{"compound": "4H-SiC", "space_group": "P63mc", "system": "Nb on C's site, on the 2a site with 4 Si neighbours at a mean 1.89 Å", "method": "r2SCAN", "distance from the Nb atom to its nearest neighbour, C (charge -1) [Å]": 2.26, "displacement of the Nb atom from the lattice site (charge -1) [Å]": 0.99}